Simulation summary

Compound & Space group & Theory & Remark & Elastic constant C44 [GPa] & Poisson's ratio (Hill average) & Longitudinal speed of sound in a polycrystal [km/s] & Transverse speed of sound in a polycrystal [km/s] & Elastic Debye temperature [K] \\
\hline
KCuCl2 & I-42d, no. 122 & PET-MAD-S 1.6+D3(BJ) (machine-learned potential) & doubtful: it relaxed to a cell whose proportions differ from the given one's by over 8% & 9.91 & 0.330 & 3.743 & 1.886 & 221.4 \\